DFT results

formula  space group  system  theory  remark  lattice thermal conductivity reduction at 300 K [%]  additional thermal resistivity at 300 K [m K/kW]
ZnInGaO4  R3m  Ga vacancy, ordered model, charge -3, no free-carrier scattering, 1e20 defects/cm³, averaged over directions  HSE06 (partly with r2SCAN force constants) + T-matrix and Boltzmann transport  the same calculation in r2SCAN missed its lab check on dopants that give free carriers; the defect's scattering is probably a little low; the real, disordered material conducts heat much less well; probably a little high, from the phonon mesh; a lower structure may have been missed; this charge state may not be the stable one  30  17